formula	symmetry	system	theory	result
LaAlTe2	Pm	uniaxial [001] strain of -2.4%	r2SCAN	E_strain 5.131 meV per atom; uniaxial stress σ (positive in tension) -2.357 GPa
Pb3HgS3Te	Pmm2	-	HSE06	calculated lowest direct band-gap energy E_dir 0.929 eV; reciprocal of the direction-averaged inverse hole effective mass 0.162 m_0